Simulation summary

At the r2SCAN+U level, Cs4CuK2O8Si2 (#136) shows a Si 3p orbital occupancy per atom of 0.9, a centroid of the occupied Si 3p PDOS (E_VBM = 0) of -3.65 eV, an O 2p orbital occupancy per atom of 5.2 and a centroid of the occupied O 2p PDOS (E_VBM = 0) of -2.29 eV.